First-principles data

gaseous InMe3(thf), name: trimethyl(tetrahydrofuran)indium | G0W0@ωB97X-D3(BJ)//ωB97X-D3(BJ) (remark: not checked against measurements) | binding energy of occupied level 20 (counted from the highest, with levels of like energy grouped) 23.0 eV | binding energy of occupied level 21 (counted from the highest, with levels of like energy grouped) 24.4 eV | binding energy of occupied level 22 (counted from the highest, with levels of like energy grouped) 25.4 eV | binding energy of occupied level 23 (counted from the highest, with levels of like energy grouped) 32.7 eV